compound  system  functional  remark  Sb 3d core-level shift (CLS) referenced to the ideal bulk crystal [eV]  initial-state Sb 3d binding-energy shift with respect to the pristine crystal [eV]  final-state term of the Sb 3d CLS (referenced to the defect-free bulk) [eV]
gallium antimonide (GaSb)  oxygen atom occupying an antimony lattice site (O_Sb), charge +1, atom: Sb with 4 Ga at 2.60 to 2.68 Å, 5.0 Å from the defect  r²SCAN ΔSCF  such values missed their lab check, which had only other elements; one k-point can split like atoms by about 0.3 eV  0.27  0.27  0.00